## HfNb₂Rh₆Zn₃ (Immm)
DFT-HSE06 results
formation enthalpy: -0.8 eV/atom

## S₄TaW₂ (C2/m), in the VW₂S₄ lattice
DFT-r2SCAN results
lowest optical-branch frequency at the BZ center (negative for an imaginary mode): 116.3 1/cm

## Lu₃MgO (R3̄m), in the MgGd₃O lattice
DFT-PBEsol results
⟨d_NN⟩: 2.606 angstrom
avg. NN distance at the Lu site (2 neighbors): 2.408 angstrom

## Al₄S₄SeTe (Cm), -1.5% (100) biaxial strain
HSE06+D3(BJ) results
lowest optical-branch frequency at the BZ center (negative for an imaginary mode): 55.69 1/cm